Computed values

When PhEt adsorbed on α-cristobalite SiO2(101) with 4.9 single silanols per nm² (coverage 0.61 per nm², intact) is calculated with r²SCAN+rVV10 (remark: this method missed its lab check), the adsorption energy (negative if bound) is -0.69 eV. We ran optB88-vdW//rev-vdW-DF2 on SiBr3CH3 adspecies on the Si termination of tetragonal MoSi2(112) (remark: the same calculation in rev-vdW-DF2 missed its lab check) and found that its adsorption energy (negative if bound) is -0.64 eV and its formation energy (against CH4(g), SiH4(g), HBr(g) and H2(g)) is -2.97 eV.